Calculated properties

Compound & Space group & Case & Functional & Remark & Result \\
\hline
NbWSSe3 & P3m1 & -1% biaxial strain in the (0001) plane & r2SCAN+rVV10 & - & density of states within about 0.2 eV of the Fermi level 0.465 states/eV per atom \\
hexagonal Ti3Ir3GeSi2 & P-6 & ε_biax = +2% in the (0001) plane, all other strains zero & GGA-PBE & - & density of states within about 0.2 eV of the Fermi level 0.824 states/eV per atom \\
monoclinic Mg2FeB6 & C2/m & - & r²SCAN & - & density of states within about 0.2 eV of the Fermi level 0.277 states/eV per atom; spin polarisation near the Fermi level -11.06 %; largest spin moment on one atom 2.792 μB \\
CuIn2Te4 & I-4 & +1% biaxial strain in the (100) plane & SCAN & - & density of states within about 0.2 eV of the Fermi level 0.506 states/eV per atom \\
cubic Cr2CoGa & Fm-3m & external pressure of 3 GPa & RPBE & - & density of states within about 0.2 eV of the Fermi level 1.157 states/eV per atom; mean Fermi velocity 1.801 10⁵ m/s; spin polarisation near the Fermi level 63.97 %; largest spin moment on one atom 2.319 μB \\
CoPtCu2 & Pmmm & - & WC & - & density of states within about 0.2 eV of the Fermi level 1.127 states/eV per atom; mean Fermi velocity 2.547 10⁵ m/s; spin polarisation near the Fermi level -72.29 %; largest spin moment on one atom 1.762 μB \\
hexagonal TiMoN2 & P-6m2 & external pressure of 4 GPa & r2SCAN+rVV10 & - & density of states within about 0.2 eV of the Fermi level 0.544 states/eV per atom; mean Fermi velocity 2.472 10⁵ m/s \\
GaVCGe & R3m & - & GGA-PBEsol & - & density of states within about 0.2 eV of the Fermi level 0.706 states/eV per atom; mean Fermi velocity 2.783 10⁵ m/s; spin polarisation near the Fermi level 25.42 %; largest spin moment on one atom 0.360 μB \\
rhombohedral Sb & R-3m & external pressure of 6 GPa & PBE+SOC & doubtful & density of states within about 0.2 eV of the Fermi level 0.209 states/eV per atom \\
hexagonal Be2CGe & P6_3/mmc & - & GGA-PBEsol & - & density of states within about 0.2 eV of the Fermi level 0.256 states/eV per atom \\
TaNb2N3 & P-6m2 & +3% biaxial strain in the (0001) plane & GGA-PBEsol & - & density of states within about 0.2 eV of the Fermi level 0.126 states/eV per atom; energy relative to the unstrained cell 43.90 meV/atom; mean in-plane stress, positive in tension 21.05 GPa \\
TaMoTe4 & - & two-dimensional crystal & WC & - & density of states within about 0.2 eV of the Fermi level 0.724 states/eV per atom \\